DFT results

[ωB97M-V/SMD//B3LYP-D4] the first intermediate in the aqueous oxidation of the Si-Sb bond of SiH2(OH)-SbH2 (a cluster model of antimony-doped silicon) by peracetic acid, 3 further explicit waters, etchant at 1 mol/L, multistep oxidation; at this point: with the bond whole after the oxidant has split: Wiberg bond index of the Si–Sb bond to the leaving group = 0.78, partial charge on the central Si from IAO population analysis = 0.99 e, net atomic charge of the leaving Sb from IAO population analysis = 1.20 e
[r²SCAN+rVV10] SiH(NMe2)3 adsorbed on bare Si0.5Ge0.5(100), with buckled dimers (p(2×2)), not dissociated, surface concentration 0.82E14 cm-2 (remark: one random arrangement of the alloy): net QTAIM charge of the adsorbate = -0.10 e, shift in the local vacuum level above the surface upon adsorption = -1.40 eV
[HSE06 on r²SCAN geometries] GaAs in F-43m, Si on Ga's site at the Ga core of the 30° Shockley partial, Burgers vector 1/6⟨112⟩, line along ⟨110⟩, glide plane (111), core structure: glide set, with its core atoms paired along the line, one defect per 16.0 Å of line (remark: the same calculation in r2SCAN missed its lab check in Si; includes the potential of a charged line, which depends on the cell): binding energy to the dislocation in charge state +1 (positive = attractive) = 0.67 eV
[PBE0-D3(BJ)/SMD//B3LYP-D4] the aqueous oxidation of the Si-Si bond of SiH(SiH3)2-SiH3 (a cluster model of silicon) by H2O2 with NH3, 3 further explicit waters, etchant at 1 mol/L, its parts already together, multistep oxidation (remark: this method missed its lab check): maximum Gibbs energy rise from the reactants or any minimum to a later transition state at 25 °C = 77.0 kJ mol⁻¹, log10 of the Eyring rate constant per bond (s⁻¹) at 25 °C and 1 M preassociated etchant = -0.7
[r²SCAN+rVV10] unsupported (110) nanosheet comprising 12 cationic layers of t-Hf0.5Zr0.5O2 (P42/nmc), indices defined for lattice constants 3.6, 3.6, 5.2 Å, hafnium and zirconium occupying alternate planes, nothing adsorbed (remark: not checked against measurements; it may have no barrier to the lower form; only metastable): distance between cation planes 1 and 2, counting from the side with the higher vacuum potential = 2.708 Å, distance between cation planes 2 and 3, counting from the side with the higher vacuum potential = 2.573 Å, distance between cation planes 3 and 4, counting from the side with the higher vacuum potential = 2.557 Å, distance between cation planes 4 and 5, counting from the side with the higher vacuum potential = 2.547 Å, distance between cation planes 5 and 6, counting from the side with the higher vacuum potential = 2.538 Å, distance between cation planes 6 and 7, counting from the side with the higher vacuum potential = 2.534 Å
[LAK on r²SCAN geometries] amorphous In-Ga-Zn oxide (In:Ga:Zn = 1:3:2), O atom (bonded to 1 In and 2 Ga; 2.95 Å from the defect) at an O vacancy holding one H (charge -1; as H on metal; the missing O was bonded to 3 Ga and 1 Zn; nearest metals Ga at 2.0 Å, Ga at 2.2 Å, Ga at 2.4 Å, Zn at 2.4 Å and Ga at 3.0 Å) (remark: such values missed their lab check; a learned potential made the glass; it may ionize in a larger cell; metals trap two of the electrons, and in HSE06 such forms are almost never as stable as charge +1; includes a lasting rearrangement of the glass): ¹⁷O quadrupolar coupling constant C_Q = 5.25 MHz
[r²SCAN+rVV10//PBE0-D3(BJ)] gas-phase reaction Ru(CH3)Cp(CO)2 → RuCp(CO)2 + CH3 (remark: not checked against measurements): reaction enthalpy at 298 K = 218.6 kJ mol⁻¹
[harmonic transition-state theory on rev-vdW-DF2] SiH3CH3(ads) → SiH2CH3(ads) + H(ads) on the W(110) surface (remark: this method missed its lab check on barriers; it probably has a faster way to split): log₁₀ of the forward rate constant k_f (s⁻¹) at 200 °C = 12.8, log₁₀ of the forward rate constant k_f (s⁻¹) at 300 °C = 12.8, log₁₀ of the forward rate constant k_f (s⁻¹) at 400 °C = 12.8, common logarithm of the rate constant of the back reaction in s⁻¹ per site, at 300 °C and unit coverages = 9.8, log10 of the reaction probability per gas-surface collision at 300 °C = 0.0
[rev-vdW-DF2//r²SCAN+rVV10] clean Cu(111) surface, reaction Hf(OtBu)4 → C16H35HfO4* + H* (by C-H scission; Hf(OtBu)4 = tetrakis(tert-butoxo)hafnium), 1.48 nm² supercell (remark: not checked against measurements): reaction energy with the products still adsorbed and the surface annealed, referenced to the separated reactants = -0.09 eV
[r²SCAN+rVV10] monolayer MoS2, after adsorbing 11.5 H per nm², 1.40 nm² cell (remark: a rebuilt layer, which a real surface needn't reach): broken back-bond count per simulation cell = 9
[r²SCAN+rVV10] AlN(10-10), with one F on each top Al and one H on each top N, after adsorbing 4.3 HF per nm², 0.93 nm² surface cell (remark: a rebuilt layer, which a real surface needn't reach; from a provisional projection): arithmetic mean of the F-Al ICOHP over added F atoms bonded to 1 Al = -7.09 eV, ICOBI_avg (F–Al) for added F with 1 F–Al bonds = 0.58
[PBEsol] TiAl in #123, randomly distributed O interstitials, 2.9 for every 100 atomic sites of the perfect crystal: calculated density = 3.94 g/cc, ΔV/V_0 vs. the defect-free crystal with equal site count (uncertainty ≥ 0.5 percentage points) = 1.1 %